Simulation summary

Calculations on gaseous AlH3(AsH3) (name: (arsine)trihydridoaluminium) with binary-encounter-Bethe (BEB) theory on G0W0 levels//ωB97X-D3(BJ) (remark: this method missed its lab check) yield a total electron-impact ionization cross section at the peak of 10.1 Å². Calculations on gaseous MoMeCl5 (name: pentachloro(methyl)molybdenum) with binary-encounter-Bethe (BEB) theory on G0W0 levels//ωB97X-D3(BJ) (remark: not checked against measurements) yield a total electron-impact ionization cross section at the peak of 25.8 Å² and an electron kinetic energy at the ionisation cross-section peak (E_peak) of 68 eV. With binary-encounter-Bethe (BEB) theory on Hartree-Fock orbitals with an ωB97M-V threshold, we obtain for gaseous MgCp(OSiMe3) (name: (cyclopentadienyl)(trimethylsiloxo)magnesium) (remark: this method missed its lab check) a total electron-impact ionization cross section at the peak of 26.1 Å². With binary-encounter-Bethe (BEB) theory on Hartree-Fock orbitals with an ωB97M-V threshold, we obtain for gaseous PMe2(OSiMe3) (name: dimethyl(trimethylsiloxy)phosphine) (remark: this method missed its lab check) a total electron-impact ionization cross section at the peak of 22.1 Å². Calculations on gaseous CHFBr2 (name: dibromofluoromethane) with binary-encounter-Bethe (BEB) theory on Hartree-Fock orbitals with an ωB97M-V threshold (remark: this method missed its lab check) yield a total electron-impact ionization cross section at the peak of 10.2 Å². With binary-encounter-Bethe (BEB) theory on Hartree-Fock orbitals with an ωB97M-V threshold, we obtain for gaseous AlMe2(OSiMe3) (name: dimethyl(trimethylsiloxo)aluminium) (remark: this method missed its lab check) a total electron-impact ionization cross section at the peak of 21.7 Å². Calculations on gaseous AlBr3(SMe2) (name: tribromo(dimethyl sulfide)aluminium) with binary-encounter-Bethe (BEB) theory on Hartree-Fock orbitals with an ωB97M-V threshold (remark: this method missed its lab check) yield a total electron-impact ionization cross section at the peak of 23.0 Å². Calculations on gaseous Ag(PF3) (name: (trifluorophosphine)silver) with binary-encounter-Bethe (BEB) theory on G0W0 levels//ωB97X-D3(BJ) (remark: not checked against measurements) yield a total electron-impact ionization cross section at the peak of 12.1 Å² and an electron kinetic energy at the ionisation cross-section peak (E_peak) of 93 eV. Calculations on gaseous NbCl2 (name: niobium dichloride) with binary-encounter-Bethe (BEB) theory on G0W0 levels//ωB97X-D3(BJ) (remark: not checked against measurements) yield a total electron-impact ionization cross section at the peak of 12.4 Å² and an electron kinetic energy at the ionisation cross-section peak (E_peak) of 66 eV. Calculations on gaseous SiH3(CH2tBu) (name: (neopentyl)silane) with binary-encounter-Bethe (BEB) theory on Hartree-Fock orbitals with an ωB97M-V threshold (remark: this method missed its lab check) yield a total electron-impact ionization cross section at the peak of 17.3 Å². Calculations on gaseous CH2FI (name: fluoroiodomethane) with binary-encounter-Bethe (BEB) theory on Hartree-Fock orbitals with an ωB97M-V threshold (remark: this method missed its lab check) yield a total electron-impact ionization cross section at the peak of 8.29 Å². With binary-encounter-Bethe (BEB) theory on Hartree-Fock orbitals with an ωB97M-V threshold, we obtain for gaseous AlBr3(OMe2) (name: tribromo(dimethyl ether)aluminium) (remark: this method missed its lab check) a total electron-impact ionization cross section at the peak of 20.9 Å². With binary-encounter-Bethe (BEB) theory on Hartree-Fock orbitals with an ωB97M-V threshold, we obtain for gaseous Cr(OAc)3 (name: tris(acetato)chromium) (remark: not checked against measurements) a total electron-impact ionization cross section at the peak of 22.3 Å² and an electron kinetic energy at the ionisation cross-section peak (E_peak) of 96 eV. Calculations on gaseous GeCl2(OH)2 (name: dichlorodihydroxygermane) with binary-encounter-Bethe (BEB) theory on Hartree-Fock orbitals with an ωB97M-V threshold (remark: this method missed its lab check) yield a total electron-impact ionization cross section at the peak of 11.5 Å². With binary-encounter-Bethe (BEB) theory on G0W0 levels//ωB97X-D3(BJ), we obtain for gaseous ZrF2Cl (name: chlorodifluorozirconium) (remark: not checked against measurements) a total electron-impact ionization cross section at the peak of 9.96 Å² and an electron kinetic energy at the ionisation cross-section peak (E_peak) of 84 eV. With binary-encounter-Bethe (BEB) theory on G0W0 levels//ωB97X-D3(BJ), we obtain for gaseous FeCpH (name: (cyclopentadienyl)hydridoiron) (remark: not checked against measurements) a total electron-impact ionization cross section at the peak of 15.6 Å² and an electron kinetic energy at the ionisation cross-section peak (E_peak) of 78 eV. Calculations on gaseous In(NH2)(NHtBu)2 (name: amidobis(tert-butylamido)indium) with binary-encounter-Bethe (BEB) theory on Hartree-Fock orbitals with an ωB97M-V threshold (remark: this method missed its lab check) yield a total electron-impact ionization cross section at the peak of 31.9 Å². Calculations on gaseous SnF2(OH) (name: difluoro(hydroxo)tin) with binary-encounter-Bethe (BEB) theory on G0W0 levels//ωB97X-D3(BJ) (remark: this method missed its lab check) yield a total electron-impact ionization cross section at the peak of 7.72 Å². With binary-encounter-Bethe (BEB) theory on G0W0 levels//ωB97X-D3(BJ), we obtain for gaseous SrI (name: strontium monoiodide) (remark: this method missed its lab check) a total electron-impact ionization cross section at the peak of 12.3 Å². With binary-encounter-Bethe (BEB) theory on G0W0 levels//ωB97X-D3(BJ), we obtain for gaseous MnCp(CO)2(N2) (name: dicarbonyl(cyclopentadienyl)(dinitrogen)manganese) (remark: not checked against measurements) a total electron-impact ionization cross section at the peak of 24.9 Å² and an electron kinetic energy at the ionisation cross-section peak (E_peak) of 86 eV. With binary-encounter-Bethe (BEB) theory on G0W0 levels//ωB97X-D3(BJ), we obtain for gaseous HfOCl (name: chlorooxohafnium) (remark: not checked against measurements) a total electron-impact ionization cross section at the peak of 10.1 Å² and an electron kinetic energy at the ionisation cross-section peak (E_peak) of 70 eV. Calculations on gaseous SiF2(NHtBu) (name: (tert-butylamido)difluorosilicon) with binary-encounter-Bethe (BEB) theory on Hartree-Fock orbitals with an ωB97M-V threshold (remark: this method missed its lab check) yield a total electron-impact ionization cross section at the peak of 16.2 Å². Calculations on gaseous Cr(CO)4(PMe3) (name: tetracarbonyl(trimethylphosphine)chromium) with binary-encounter-Bethe (BEB) theory on G0W0 levels//ωB97X-D3(BJ) (remark: not checked against measurements) yield a total electron-impact ionization cross section at the peak of 30.2 Å² and an electron kinetic energy at the ionisation cross-section peak (E_peak) of 82 eV. With binary-encounter-Bethe (BEB) theory on G0W0 levels//ωB97X-D3(BJ), we obtain for gaseous MoCp(CO) (name: carbonyl(cyclopentadienyl)molybdenum) (remark: not checked against measurements; a ground state's spin is unsure) a total electron-impact ionization cross section at the peak of 23.1 Å² and an electron kinetic energy at the ionisation cross-section peak (E_peak) of 70 eV.